Computed values

At the revTPSS level, Bi2 Cu1 Li1 O2 S2 (No. 115) shows a median optical excitation energy of 4.397 eV. According to r2SCAN meta-GGA, Ga2 N1 P1 (No. 38) has a median optical excitation energy of 4.340 eV. At the GGA-PBEsol level, Ba2MgSeO6 (Fm-3m) (+2.4% biaxial strain in the (001) plane) shows a median optical excitation energy of 8.778 eV, an E_strain of 8.176 meV atom⁻¹ and a mean in-plane stress (negative in compression) of 4.419 GPa. According to r2SCAN meta-GGA, Ba1 F6 Zr1 (No. 225) (-1.5% equibiaxial strain in (110)) has a median optical excitation energy of 12.61 eV, an E_strain of 2.851 meV atom⁻¹ and a mean in-plane stress (negative in compression) of -1.053 GPa. At the HSE06+D3 level, H1 Na1 Se1 (No. 129) shows a median optical excitation energy of 7.834 eV. According to r2SCAN meta-GGA, cubic perovskite PbZrO₃ has a median optical excitation energy of 6.360 eV. According to rev-vdW-DF2, Pt1 S6 Zr2 (No. 162) (+1% equibiaxial strain in (0001)) has a median optical excitation energy of 2.975 eV, an E_strain of 1.516 meV atom⁻¹ and a mean in-plane stress (negative in compression) of 1.193 GPa. At the G0W0+BSE level, Al1 O6 Pb2 Ta1 (No. 123) (cell parameters taken from Pb₂FeTaO₆) shows a median optical excitation energy of 6.278 eV.